BiInSe3 [Pnma], (100) surface, 14.7 Å film / DFT-HSE06 / mean nearest-neighbour (NN) spacing: 2.677 Å / slab thickness d between the centres of the outermost atoms: 19.38 Å / minimum distance between any two atoms: 2.605 Å